Q: What does HSE06 give for monoclinic BeTl2Cl4 (No. 11)?
A: The computed least direct gap is 4.62 eV, the computed band gap with spin-orbit coupling is 4.28 eV and the computed least direct gap with spin-orbit coupling is 4.34 eV.

Task: estimate the HSE06 result for monoclinic CrRbP2Se7 (No. 5).
Answer: computed least direct gap 2.39 eV

Task: estimate the HSE06 result for monoclinic AuCs4HF2 (No. 10).
Answer: computed least direct gap 3.22 eV, computed band gap with spin-orbit coupling 3.05 eV and computed least direct gap with spin-orbit coupling 3.14 eV

Task: estimate the r2SCAN+U+rVV10 result for orthorhombic ordered TiI0.5Cl1.5 (No. 31).
Answer: computed least direct gap 2.20 eV and computed band gap with spin-orbit coupling 2.08 eV

Task: estimate the HSE06 result for tetragonal Mg3AsN (No. 127).
Answer: computed least direct gap 2.25 eV and computed band gap with spin-orbit coupling 2.19 eV

Task: estimate the r2SCAN+U result for hexagonal Pu3CsF9 (No. 187).
Answer: computed least direct gap 1.14 eV and computed band gap with spin-orbit coupling 1.31 eV

Task: estimate the HSE06 result for rhombohedral Re6Sr2S11 (No. 167).
Answer: computed least direct gap 2.23 eV, computed band gap with spin-orbit coupling 1.99 eV and computed least direct gap with spin-orbit coupling 2.04 eV

Task: estimate the HSE06 result for monoclinic MnBiRbSe3 (No. 11).
Answer: computed least direct gap 2.35 eV and computed band gap with spin-orbit coupling 1.67 eV

Task: estimate the HSE06 result for orthorhombic InAgLa2Te5 (No. 36).
Answer: computed least direct gap 1.26 eV, computed band gap with spin-orbit coupling 1.00 eV and computed least direct gap with spin-orbit coupling 1.02 eV

Q: What does GW (G0W0@r2SCAN) give for BaP10 (Cmc21)?
A: The computed least direct gap is 2.11 eV, the quasiparticle weight at valence top is 0.75, the quasiparticle weight at conduction bottom is 0.77, the computed band gap with spin-orbit coupling is 2.05 eV and the computed least direct gap with spin-orbit coupling is 2.11 eV.

Task: estimate the HSE06 result for tetragonal SnZrMnO6 (No. 102).
Answer: computed least direct gap 2.72 eV and computed band gap with spin-orbit coupling 2.72 eV

Task: estimate the r2SCAN+rVV10 result for triclinic PuCuNa2Cl8 (No. 2).
Answer: computed least direct gap 0.97 eV and computed band gap with spin-orbit coupling 1.09 eV